First-principles data

compound, symmetry, case, method, remark, result
ZnAl₂SnN₄, No. 121, -, optPBE-vdW, -, volume 12.2 Å^3/atom
FeGe₂F₆, No. 2, -, GW (G0W0@HSE06), -, calculated band gap 4.76 eV
Zr₄TiS₅, No. 12, -, SevenNet-0 (machine-learned potential), -, volume 19.2 Å^3/atom
PtRh4, I4/m, -, DFT-HSE06, -, mean density of states in a window of roughly ±0.2 eV centred on E_F 0.954 states/eV per atom; shear modulus (VRH average) 151.7 GPa; Young's modulus E in the Hill approximation 387.6 GPa; elastic stiffness constant C11 469.9 GPa; elastic stiffness constant C12 190.3 GPa; elastic stiffness constant C13 209.5 GPa
Sr₂ZrTiO₆, No. 123, -, MACE-MPA-0+D3(BJ) (machine-learned potential), -, formation energy per atom -3.39 eV/atom
Cu₂B₂S₃Se, No. 7, uniaxial strain ε = +1.5% along [100], DFT-r2SCAN, -, a-axis lattice constant 5.873 Å; b 7.134 Å; length of lattice vector c 5.855 Å; ρ 4.533 g/cm3; mean nearest-neighbor separation 2.040 Å; minimum distance from S to its nearest neighbors 1.936 Å
Ti₂Ga, No. 63, "+4.5% shear, axes [001] and [100]", optB86b-vdW, "doubtful: the average over energy may be far from the value at the Fermi level itself, and can even change the other way", mean density of states in a window of roughly ±0.2 eV centred on E_F 1.048 states/eV per atom
HfZrSi₂C₄, No. 156, "(0001) biaxial strain, ε = +4.5%", DFT-HSE06, -, calculated band gap 1.85 eV